DFT results

compound & space group & case & functional & substitution energy E_sub [eV] \\
\hline
gold silver aluminum telluride Au2AgAlTe4 & I-42m & substitutional Bi on the Au site (BiAu), 1 out of 8 & DFT (PBEsol) & -0.04 \\